DFT results

With rVV10, we obtain for Mo3 Te8 W1 (Imm2, orthorhombic) (-2.4% biaxial strain in the (010) plane, other dimensions held) (remark: doubtful) a strain-induced change in total energy of 14.62 meV atom⁻¹.
Calculations on Au1 Cd4 Cu1 Li2 (R3m, rhombohedral) with PET-OMAD-S (machine-learned potential) yield a GH of 18.26 GPa, a polycrystalline Young's modulus (Hill) of 50.01 GPa, a single-crystal elastic constant C11 of 116.1 GPa, a single-crystal elastic constant C12 of 47.29 GPa, a single-crystal elastic constant C13 of 28.76 GPa and a single-crystal elastic constant C33 of 132.2 GPa.